{"compound": "full-Heusler Ba₂AuSb", "system": "under biaxial strain of +3% in the (001) plane", "method": "PBEsol on HSE06 bands + SOC", "electron mobility at 300 K (mean over directions) [cm²/(V s)]": 281.2, "electron mobility at 300 K (in the strained plane, on average) [cm²/(V s)]": 344.3, "electron mobility at 300 K (normal to the strained plane) [cm²/(V s)]": 155.1, "hole mobility at 300 K (mean over directions) [cm²/(V s)]": 89.27, "hole mobility at 300 K (in the strained plane, on average) [cm²/(V s)]": 67.75, "hole mobility at 300 K (normal to the strained plane) [cm²/(V s)]": 132.3}
{"compound": "ordered Pd₅Zn₀.₅Cd₀.₅", "space_group": "C2/m", "method": "optB86b-vdW", "density of states within about 0.4 eV of the Fermi level [states/eV per atom]": 1.169}